DFT results

Task: estimate the rev-vdW-DF2 result for H2O adsorbed on bare Nb(110) (coverage 0.81 per nm², intact) (remark: at best metastable, as a reacted form is lower in r2SCAN+rVV10).
Answer: minimum O-Nb distance between adsorbate O and surface Nb 2.45 angstrom